{"formula": "Rh4Zn3Sn", "sg": "P4/mmm, tetragonal", "case": "element: Zn", "xc": "PBEsol, harmonic", "root-mean-square displacement of Zn along one axis at 298 K by PBEsol [Å]": 0.072}